Calculated properties

Crystal & Symmetry & System & Functional & Remark & Result \\
\hline
trigonal Ta$_4$CP$_2$N & P$\bar{3}$m1 & - & LDA+SOC & - & density of states within about 0.2 eV of the Fermi level 0.448 states/eV per atom \\
tetragonal ScZrP$_2$ & P4/mmm & - & GGA-PBEsol & - & density of states within about 0.2 eV of the Fermi level 0.346 states/eV per atom; mean Fermi velocity 7.025 10⁵ m/s; shear modulus (Hill average) 76.92 GPa; Young's modulus (Hill average) 191.9 GPa; elastic constant C11 223.5 GPa; elastic constant C12 115.7 GPa \\
tetragonal CaIr$_2$Ge$_2$ & I4/mmm & - & DFT-LDA & - & density of states within about 0.2 eV of the Fermi level 0.277 states/eV per atom \\
tetragonal Co$_2$HfSi$_2$ & I4/mmm & under 6 GPa pressure & r²SCAN & - & density of states within about 0.2 eV of the Fermi level 0.390 states/eV per atom \\
orthorhombic Mo$_5$Pt & Cmmm & - & HSE & - & density of states within about 0.2 eV of the Fermi level 0.684 states/eV per atom \\
orthorhombic LaPdZn$_2$Al & Imm2 & - & DFT-LDA & - & density of states within about 0.2 eV of the Fermi level 0.722 states/eV per atom \\
tetragonal CrNi$_4$ & I4/m & with the lattice vectors of MoNi$_4$ & r²SCAN & - & density of states within about 0.2 eV of the Fermi level 1.313 states/eV per atom \\
β-niobium hemicarbide & P$\bar{3}$1m & - & r2SCAN+SOC & - & density of states within about 0.2 eV of the Fermi level 0.416 states/eV per atom \\
tetragonal Zr$_2$Sn & I4/mcm & - & GGA-PBEsol & - & density of states within about 0.2 eV of the Fermi level 0.536 states/eV per atom; shear modulus (Hill average) 68.89 GPa; Young's modulus (Hill average) 171.5 GPa; elastic constant C11 175.9 GPa; elastic constant C12 72.75 GPa; elastic constant C13 75.06 GPa \\
tetragonal In$_2$SnPb & I$\bar{4}$m2 & under uniaxial strain of -2% in the [010] direction & SOGGA & - & density of states within about 0.2 eV of the Fermi level 0.521 states/eV per atom; energy relative to the unstrained cell 0.717 meV/atom; uniaxial stress, positive in tension -0.636 GPa \\
Cd4SnTe5 & R-3m & on the lattice of Pb4SnTe5 & HSE & - & density of states within about 0.2 eV of the Fermi level 0.172 states/eV per atom \\
cubic ZrCu$_2$Ga & Fm$\bar{3}$m & under uniaxial strain of -2.25% in the [111] direction & HISS+SOC & - & density of states within about 0.2 eV of the Fermi level 0.225 states/eV per atom; mean Fermi velocity 9.736 10⁵ m/s; energy relative to the unstrained cell 4.675 meV/atom; uniaxial stress, positive in tension -4.816 GPa \\
rhombohedral Pt$_3$Au$_2$ & R$\bar{3}$m & [11$\bar{2}$0], [0001] shear strain component = +1.5% & GGA-PBEsol & - & density of states within about 0.2 eV of the Fermi level 0.990 states/eV per atom; energy relative to the unstrained cell 0.366 meV/atom; shear stress 0.500 GPa \\
tetragonal BaSc$_2$La & P4/mmm & - & GGA-PBEsol & doubtful & density of states within about 0.2 eV of the Fermi level 1.775 states/eV per atom; mean Fermi velocity 2.183 10⁵ m/s \\
orthorhombic La$_6$Tl$_3$In & Pmm2 & - & vdW-DF-cx & doubtful & density of states within about 0.2 eV of the Fermi level 1.040 states/eV per atom \\
C11b Cr$_2$Al & I4/mmm & - & HISS & - & density of states within about 0.2 eV of the Fermi level 0.383 states/eV per atom; mean Fermi velocity 5.605 10⁵ m/s \\
orthorhombic MoIr$_5$ & Cmmm & - & WC & - & density of states within about 0.2 eV of the Fermi level 0.725 states/eV per atom \\
β-molybdenum monoboride & Cmcm & -0.5% equibiaxial strain in (010) & r²SCAN & - & density of states within about 0.2 eV of the Fermi level 0.427 states/eV per atom; mean Fermi velocity 6.142 10⁵ m/s; energy relative to the unstrained cell 0.928 meV/atom; mean in-plane stress, positive in tension -2.993 GPa \\
Mo6RuCo & Pm-3 & - & optPBE-vdW & - & density of states within about 0.2 eV of the Fermi level 1.334 states/eV per atom; spin polarisation near the Fermi level -1.74 %; largest spin moment on one atom 0.928 μB \\
orthorhombic TaNb$_4$Mo & Cmmm & uniaxially strained by +2% along [100], zero transverse strain & r2SCAN+SOC & - & density of states within about 0.2 eV of the Fermi level 1.216 states/eV per atom \\
orthorhombic MgGa & Cmcm & - & GGA-PBEsol & - & density of states within about 0.2 eV of the Fermi level 0.334 states/eV per atom; mean Fermi velocity 10.00 10⁵ m/s; Drude plasma energy (mean over directions) 8.047 eV; resistivity times mean free path, ρλ (mean over directions) 9.321 10⁻¹⁶ Ω m² \\
Ga2Al2N3P & P3m1 & +1.6% uniaxial strain along [1-100] & r²SCAN & - & density of states within about 0.2 eV of the Fermi level 0.036 states/eV per atom; energy relative to the unstrained cell 2.362 meV/atom; uniaxial stress, positive in tension 3.677 GPa \\
TaZr2 & I4/mmm & - & r²SCAN & - & density of states within about 0.2 eV of the Fermi level 1.392 states/eV per atom; Drude plasma energy (mean over directions) 4.925 eV; Drude plasma energy (in the basal plane) 4.955 eV; Drude plasma energy (along c) 4.864 eV; resistivity times mean free path, ρλ (mean over directions) 8.278 10⁻¹⁶ Ω m²; resistivity times mean free path, ρλ (in the basal plane) 8.451 10⁻¹⁶ Ω m² \\
Zr2AuC & P63/mmc & - & HISS & - & density of states within about 0.2 eV of the Fermi level 0.712 states/eV per atom \\